Calculated properties

Calculations on ordered RhTeI0.5Br0.5 [Cm, no. 8] (at 600 K) with r²SCAN+rVV10 yield a lattice thermal conductivity along the a axis of 1.3 W/m-K, a b-axis lattice thermal conductivity of 5.3 W/m-K and a κL,c of 3.8 W/m-K.